Computed values

| Formula | Case | Theory | Remark | Result |
|---|---|---|---|---|
| interstitial H near the interface of amorphous Al2O3 on amorphous InGaZnO4 | 2.2 Å into the amorphous InGaZnO4 from interface 2, bonded to 1 O at charge +1, bonded to 1 In at charge -1 | HISS | one site in one model; one charge is only metastable; the glass itself may hold the carrier; the same calculation in HSE06 missed its lab check | (+1/-1) charge transition level above the a-InGaZnO4 VBM 4.02 eV |
| an O vacancy near the interface of amorphous SiO2 on amorphous InGaZnO4 (model 2) | 4.4 Å into the amorphous InGaZnO4 from interface 2, at a site bonded to 1 Ga + 1 In + 1 Zn | HISS | one site in one model; one charge is only metastable; the glass itself may hold the carrier; the defect moves or rebonds away from this site; not converged with the cell's size; a lower structure may be missing; the same calculation in HSE06 missed its lab check | (+2/0) charge transition level above the a-InGaZnO4 VBM 3.97 eV |